{"formula": "Zr2CO", "sg": "#166", "case": "6 GPa", "xc": "PBEsol", "resistivity times mean free path, ρλ (in the basal plane) [10⁻¹⁶ Ω m²]": 8.633, "resistivity times mean free path, ρλ (along c) [10⁻¹⁶ Ω m²]": 21.31}
{"formula": "Mg4Nb2O9", "sg": "P63/m", "xc": "r2SCAN+D3(BJ)", "remark": "without LO-TO splitting", "highest zone-center phonon frequency [cm⁻¹]": 835}
{"formula": "strontium hexafluoroplumbate", "sg": "#225", "xc": "PBEsol", "remark": "doubtful", "hole mass (harmonic mean over directions) [m_e]": 5.613}
{"formula": "TaAuCuZn", "sg": "F-43m", "xc": "WC", "density of states within about 0.2 eV of the Fermi level [states/eV per atom]": 0.456, "mean Fermi velocity [10⁵ m/s]": 4.603}
{"formula": "K2In2As2O", "sg": "#12", "xc": "PBEsol", "remark": "doubtful", "hole mass (harmonic mean over directions) [m_e]": 0.583}
{"formula": "Zr2NbRuN4", "sg": "Pmm2", "xc": "WC", "density of states within about 0.2 eV of the Fermi level [states/eV per atom]": 0.614}
{"formula": "Ca4N2ClI", "sg": "#166", "xc": "PBEsol", "remark": "without LO-TO splitting", "highest zone-center phonon frequency [cm⁻¹]": 484}
{"formula": "MgSn5", "sg": "#189", "xc": "AM05", "density of states within about 0.2 eV of the Fermi level [states/eV per atom]": 0.516}
{"formula": "B1 strontium selenide", "case": "(001) in-plane biaxial strain of -3.6%", "experimental value": "unstrained SrSe (NaCl structure, Fm-3m): smallest direct gap 4.47 eV (2 K, at X)", "xc": "r2SCAN+D3(BJ)", "calculated smallest direct gap [eV]": 3.033}
{"formula": "KLiSe", "sg": "#62", "xc": "PBEsol", "formation energy [eV per atom]": -1.18}
{"formula": "CsSrTlCl6", "sg": "#149", "xc": "r2SCAN+D4", "mean electronic relative permittivity": 2.568, "long-wavelength refractive index (mean over directions)": 1.603, "birefringence (extraordinary less ordinary index)": -0.068}
{"formula": "Be3Hg5S6Se2", "sg": "#156", "xc": "PBEsol", "remark": "without LO-TO splitting", "highest zone-center phonon frequency [cm⁻¹]": 623}